crystal & system & theory & remark & isotropic 79Br hyperfine parameter at the most spin-polarized atom in charge state +1 [MHz] \\
\hline
a Ga dangling bond (backed by three N) with added Br near the interface of SiO2 on the polar faces of GaN & 0.7 Å into the GaN from interface 1, the Ga face, (0001), of GaN against SiO2 & HSE & one site in one model; the passivant also bonds to other atoms; this method missed its lab check & 60.9 \\